Within r2SCAN+rVV10, LaNiRuSn2 in P4/nmm (remark: doubtful: it includes the strain energy of another functional's geometry) is found to have an enthalpy of formation of -0.55 eV per atom.
Within DFT (LDA), SrCaBi4O8 in Cm (remark: doubtful: it includes the strain energy of another functional's geometry) is found to have an enthalpy of formation of -1.95 eV per atom.
As measured, LaPb2 (phase not stated) has a formation enthalpy of -180.8 kJ/mol (direct isoperibol calorimetry). Within DFT-PBEsol, LaPb2 in Cmmm is found to have an enthalpy of formation of -0.57 eV per atom.
CsRuO3 in P2_1/c was studied in DFT-PBEsol (remark: not the ground state), where its enthalpy of formation equals -1.26 eV per atom.